Simulation summary

formula, symmetry, system, theory, ²⁷Al quadrupolar coupling constant [MHz], N↑ − N↓ in the atom's Voronoi cell [electrons]
alpha-Al2O3, R-3c, "Ge on Al's site next to interstitial H, charge -1, spin 1/2, about C3 symmetry, nucleus: Al with 6 O at 1.80 to 1.99 Å, 3.83 Å from the atom with the most spin, mean of 3 alike", PBEsol on HSE06 geometries, -4.52, 0.002